Computed values

Crystal; Symmetry; System; Method; Remark; Result
HfNbSnS6; P312; ultrathin sheet, 1L; rev-vdW-DF2; -; density of states within about 0.2 eV of the Fermi level 0.259 states/eV per atom
Ni2InBi; P-6m2; neutral In on the Bi site (site 1 of 2), relative to the pure elements, supercell of 36 atoms; r2SCAN+SOC; -; formation energy -0.63 eV
K2PdF4; P4/mmm; neutral Pd vacancy, cell size N_atoms = 28; DD-PBE0; doubtful; calculated widest gap near the Fermi level 2.538 eV
Y2Rh4AlGe3; P-4m2; -; BEEF-vdW; -; formation energy -0.86 eV per atom